First-principles data

Task: estimate the MACE-MPA-0 (machine-learned potential) result for MgCd3Zn4O8 (space group P3m1).
Answer: elastic tensor component C44 22.31 GPa

Task: estimate the DFT-PBEsol result for TiTaRu2 (space group P4/mmm) (-2% biaxial strain in the (110) plane).
Answer: (110) out-of-plane strain 2.258 %

Task: estimate the GFN1-xTB (tight binding) result for Si3C2Ge (space group P3m1) (at 15 GPa).
Answer: calculated band-gap energy 0.0 eV

Q: What does DFT (LDA) give for Y2Sc4InN7 (space group Cm)?
A: The E_f is -1.9 eV atom⁻¹.

Q: What does DFT-PBEsol give for beta-molybdenum disilicide (space group P6222) (+2.4% uniaxial strain along [1-100], other dimensions held)?
A: The ⟨dNN⟩ is 2.557 Å, the min. Mo–1NN distance is 2.567 Å and the longest Mo–X distance (X = first-shell neighbor) is 2.730 Å.

Q: What does PET-OMat-S (machine-learned potential) give for zinc-blende SiGe?
A: The V/N is 22 Å^3/atom.

Q: What does DFT-r2SCAN give for SnSiO4 (space group P2)?
A: The CBM effective mass is 0.49 m_e.

Task: estimate the rigid-ion Morse (force field) result for GeSiO4 (space group C2).
Answer: V/N 18 Å^3/atom

Task: estimate the vdW-DF-C09 result for Ga3AlN3As (space group P3m1).
Answer: V/N 14 Å^3/atom

Q: What does rev-vdW-DF2 give for Mo2SeTe3 (space group P3m1) (P3m1 order with 20% unlike pairs)?
A: The V/N is 24 Å^3/atom.

Task: estimate the revPBE result for MnGa2Al (space group Fm-3m) (remark: not the ground state).
Answer: net spin moment 0.9 μ_B/atom

Task: estimate the DFT-PBE result for MgZnSi2N4 (space group Pc).
Answer: CBM effective mass 0.34 m_e

Q: What does PBEsol+D3(BJ)+SOC give for Al2AsSb (space group P-4m2)?
A: The S-wave velocity of the polycrystalline material is 2.847 km/s and the Debye temperature ΘD from the average sound velocity is 322.5 K.

Q: What does PBE+D3(BJ) give for TaSnS3Te (space group P3m1)?
A: The density of states within about 0.2 eV of the Fermi energy is 0.479 states/eV per atom.

Task: estimate the DFT-PBEsol result for BaSrTi2O6 (space group Amm2).
Answer: V/N 12 Å^3/atom

Q: What does rev-vdW-DF2 give for AlNbSe2Te2 (space group P-6m2)?
A: The calculated band-gap energy is 0.0 eV.